First-principles data

Compound & Symmetry & System & Functional & Remark & Result \\
\hline
Nb3VCr2Co2 & I4mm & - & r2SCAN+rVV10 & doubtful: a missing or small moment may come from starting with too little spin, or none & electronic density of states near the Fermi level (within about 0.4 eV) 0.955 states/eV per atom; mixing energy relative to V2CrCo and Nb2CrCo in the P4/mmm structure 45.31 meV atom⁻¹ \\
SrPbCa2Zn2S6 & Amm2 & - & r²SCAN & doubtful: the cell and its end members may not have kept one structure & mixing energy relative to PbCaZnS3 and SrCaZnS3 in the Cmcm structure 0.320 meV atom⁻¹ \\
Zr4C2TeSe & P-6m2 & titanium replacing zirconium (Ti_Zr) (site 1 of 2), 1 out of 16 & r²SCAN & - & lattice parameter a 3.509 Å; c-axis lattice parameter 12.89 Å; ⟨d⟩ from the doped site to its 3 NNs 2.244 Å; change in average atomic volume -1.000 % \\
SiSbTe3 & Cm & - & rev-vdW-DF2 & - & volume 29.0 Å³ per atom \\
In3AsSb2 & P1 & neutral In vacancy (next to 1 As, 2 In and 3 Sb), 36-atom cell & HSE & - & electronic density of states near the Fermi level (within about 0.4 eV) 0.335 states/eV per atom \\
Al2AsSb (11-20) surface & P3m1 & d_slab = 10.4 Å & r2SCAN+D3(BJ)+SOC & - & valence band maximum below the vacuum level 5.15 eV \\
YScGa & - & (100) film, about 8 Å thick (on the ordered crystal's own axes), with In for the outermost Ga & DFT-LDA & - & electronic density of states near the Fermi level (within about 0.2 eV) 1.573 states/eV per atom \\
CoNiSi4 & Pmmn & ruthenium replacing cobalt (Ru_Co), 1 out of 4 & r²SCAN & - & energy of substitution 0.55 eV \\
TiTa2V3C3 & P3m1 & N substituting for C (site 2 of 3), 8.33% N & optB88-vdW & - & electronic density of states near the Fermi level (within about 0.4 eV) 0.630 states/eV per atom \\
Ru3Rh5 & Pmm2 & - & GGA-PBEsol & - & volume 13.4 Å³ per atom \\
Cu2CdSnTe4 & I-42m & tungsten replacing cadmium (W_Cd), 1 out of 4 & GGA-PBEsol & doubtful: the moment doesn't fit the electron count, so bands are partly filled on this k-mesh & calculated energy gap between occupied and unoccupied states 0.000 eV \\
CoPt4Ni3Si8 & Pm & neutral cobalt antisite on the platinum site (Co_Pt) (site 4 of 4), calculated in a cell of 32 atoms & r2SCAN+rVV10 & - & electronic density of states near the Fermi level (within about 0.4 eV) 0.253 states/eV per atom \\